fcc Pb (110)/β-TeO3 (01-12) junction by r²SCAN+rVV10 → d_min (film–substrate) 2.25 Å, interface dipole Δ -4.24 eV
cubic HfC (100)/cubic NaF (100) junction, fit 2 by r²SCAN+rVV10 → d_min (film–substrate) 2.59 Å, interface dipole Δ 1.56 eV